| Formula | Symmetry | Case | Functional | Remark | Result |
|---|---|---|---|---|---|
| monoclinic SrNi₂In₂ | C2/m | - | DFT-r2SCAN | - | DOS within ~0.2 eV of E_F 0.635 states/eV per atom |
| tetragonal Sc₅Ru₄Rh(101) surface | P4/mmm | 9.3 Å slab | DFT-PBEsol | - | DOS within ~0.2 eV of E_F 0.915 states/eV per atom |
| hexagonal V₂IrC(112̄0) surface | P6₃/mmc | 4.2 Å slab | DFT-PBEsol | - | DOS within ~0.2 eV of E_F 1.127 states/eV per atom |
| HfTiSi | P-62m | - | r²SCAN+SOC | - | DOS within ~0.2 eV of E_F 0.469 states/eV per atom |
| tetragonal TiW₂ | I4/mmm | - | r²SCAN+SOC | - | DOS within ~0.2 eV of E_F 0.895 states/eV per atom; average Fermi velocity 4.395 10⁵ m/s |
| tetragonal MoRu₃Al₂(110) surface | P4/mmm | 8.4 Å slab | HISS | - | DOS within ~0.2 eV of E_F 0.303 states/eV per atom |
| tetragonal La₄AgAl(110) surface | P4/mmm | 10.9 Å slab | vdW-DF-cx | - | DOS within ~0.2 eV of E_F 1.299 states/eV per atom |
| orthorhombic PdAg₂(001) surface | Pnma | 13.6 Å slab | DFT-HSE06 | - | DOS within ~0.2 eV of E_F 0.244 states/eV per atom |
| rhombohedral Ag₇Cu₂ | R3̄ | - | DFT-r2SCAN | - | DOS within ~0.2 eV of E_F 0.257 states/eV per atom |
| rhombohedral MnFe₄(0001) surface | R3̄m | 4.0 Å slab | DFT-PBEsol | - | DOS within ~0.2 eV of E_F 1.138 states/eV per atom; electron spin polarization in an energy window around E_F 2.43 %; max. atomic spin moment m_s 2.704 Bohr magnetons |
| rhombohedral Ta₃CSe₃ | R3̄ | 2D slab, 1L | DFT-r2SCAN | doubtful: the average over energy may be far from the value at the Fermi level itself, and can even change the other way | DOS within ~0.2 eV of E_F 0.361 states/eV per atom |
| tetragonal ScAgAs₂ | P4/nmm | - | r²SCAN+SOC | - | DOS within ~0.2 eV of E_F 0.278 states/eV per atom |